Computed values

Cu2Rb2GeCl6 [C2/m] | r2SCAN+rVV10 | Vzz(Rb): -0.83 ×10²¹ V/m² | rubidium electric field gradient (EFG) asymmetry parameter: 0.65 | Rb quadrupolar coupling constant CQ (absolute value): 2.68 MHz | highest Rb NQR frequency: 1.43 MHz | Vzz(Cu): 11.2 ×10²¹ V/m² | copper electric field gradient (EFG) asymmetry parameter: 0.00